Simulation summary

DFT-PBEsol predicts that a (2 1 1)-oriented cubic VMo surface [Pm-3m] has a surface energy of 3.2 J/m2.